Computed values

Within r²SCAN+rVV10, a surface Hf atom (bonded to 7 O; 2.6 Å below the adsorbate-free surface's top heavy atom) beside intact adsorbed Hf(NMe2)4 on a-HfO₂ functionalized with OH at 6.7 groups/nm² (θ = 0.84 nm⁻²) (remark: one small patch, and a learned potential made the glass; at best metastable, as a reacted form is lower; a bond of the surface opens) is found to have a shortest Hf–O bond length of 1.99 Å and a longest Hf-O bond distance of 2.53 Å.